IrZn2Ge (space group P63/mmc) / MACE-MPA-0 (machine-learned potential) (remark: without LO-TO splitting) / maximum zone-center phonon frequency (no LO-TO splitting): 229 cm⁻¹
PtTa2SiGe (space group I4/m) / PBEsol (remark: without LO-TO splitting) / maximum zone-center phonon frequency (no LO-TO splitting): 447 cm⁻¹
Hf3Sc3Ru4Ir2 (space group P4/mmm) / PBEsol (remark: without LO-TO splitting) / maximum zone-center phonon frequency (no LO-TO splitting): 301 cm⁻¹
Sn3Ge7Pb6 (space group R3m) / MACE-MPA-0 (machine-learned potential) (remark: without LO-TO splitting) / maximum zone-center phonon frequency (no LO-TO splitting): 212 cm⁻¹
CsKOsO4 (space group I-4) / PBEsol (remark: without LO-TO splitting) / maximum zone-center phonon frequency (no LO-TO splitting): 879 cm⁻¹
IrBO3 (space group R-3c) / PET-OMat-S (machine-learned potential) (remark: without LO-TO splitting) / maximum zone-center phonon frequency (no LO-TO splitting): 1295 cm⁻¹
lutetium nickel selenide LuNi6Se8 (space group Fm-3m) / r2SCAN (remark: without LO-TO splitting) / maximum zone-center phonon frequency (no LO-TO splitting): 271 cm⁻¹
copper aluminum indium oxide Cu2AlInO4 (space group R-3m) / CAM-B3LYP (remark: without LO-TO splitting) / maximum zone-center phonon frequency (no LO-TO splitting): 812 cm⁻¹